Calculated properties

r2SCAN+D3(BJ) run on Rn [Im-3m], at 6 GPa finished: computed direct band gap = 5.476 eV
HSE06+D3 run on β-TeO2 [Pbca], ε = +1.6% along [001], all other strain components zero finished: average nearest-neighbor distance = 1.892 angstrom, minimum distance from O to its nearest neighbors = 1.889 angstrom, longest O–neighbour distance in the first coordination sphere = 2.124 angstrom
r2SCAN run on Cd2Hg2SSe3 [P3m1] finished: bulk modulus B = 53 GPa
optB88-vdW run on Ru-Cu-Al compound Ru4Cu3Al3 [Cm] finished: computed electronic band gap = 0.0 eV
PBEsol run on Ir-Rh-Al compound Ir2RhAl4 [R-3m] finished: bulk modulus B = 189 GPa
PET-MAD-S 1.6 (machine-learned potential) run on Ni3InSnS2 (nickel indium tin sulfide) [R-3m], +0.75% equibiaxial strain in (0001) finished: volume per atom = 16 A^3/atom
r2SCAN run on RhPt3 [Pm-3m], -1.2% biaxial strain in the (001) plane (remark: without LO-TO splitting) finished: top zone-centre optical mode = 210 1/cm
SOGGA run on AlC4O2F2 [P-1], on the lattice of TlC4O2F2 finished: density of states N(E) averaged over approximately EF ± 0.4 eV = 0.180 states/eV per atom
v2-sregTM run on Ti2Se3Te [P-6m2], -1.2% uniaxial deformation along [0001] finished: computed electronic band gap = 0.0 eV
MACE-MPA-0 (machine-learned potential) run on Li2MnCl4 (lithium manganese chloride) [I-42m], (001) biaxial strain, ε∥ = +2.4%, ε⊥ = 0 finished: E(ε) − E(0) = 2.146 meV/atom, mean in-plane stress σ∥ (positive = tensile) = 0.533 GPa
PBEsol run on La-Pt-Li compound La2PtLi [Pmc21] finished: ΔEf = -0.5 eV/atom
PBEsol run on InB3NP3 [Pm], at 12 GPa finished: volume per atom = 11 A^3/atom